Computed values

crystal & method & remark & Mo-O bond length within the adsorbate [Å] \\
\hline
Mo(NH$_{2}$)(CO)$_{4}$ adsorbed on the Mo/N-terminated (001) surface of β-Mo$_{2}$N & rev-vdW-DF2 & a ligand is bound by another atom than usual & 2.26 \\